First-principles data

According to GGA-PBEsol, ordered CaS$_{0.5}$Se$_{0.5}$ (space group #123) (+0.75% biaxial strain in the (001) plane) has an energy relative to the unstrained cell of 1.119 meV/atom and a mean in-plane stress, positive in tension of 1.013 GPa.

At the GGA-PBEsol level, GaZnScHf (space group #216) shows a volume of 18 Å³ per atom.